Simulation summary

CaCo2Ge2 (I4/mmm), dilute Pd solute by DFT-r2SCAN (remark: it replaces Co) → enthalpy of solution at saturation 0.22 eV, solute relaxation volume 6.9 Å³ per solute atom
Pd16S7 (I-43m), dilute Zr solute on Pd's site by DFT-r2SCAN → enthalpy of solution at saturation 0.14 eV, solute relaxation volume 7.3 Å³ per solute atom
hexagonal InNi3 (P63/mmc, hexagonal), isolated Y solute atom by DFT-r2SCAN (remark: it replaces In) → enthalpy of solution at saturation 0.95 eV, solute relaxation volume 6.1 Å³ per solute atom
trigonal W2C (P-31m, trigonal), dilute Zr_W defect by DFT-r2SCAN → enthalpy of solution at saturation 0.31 eV, solute relaxation volume 4.7 Å³ per solute atom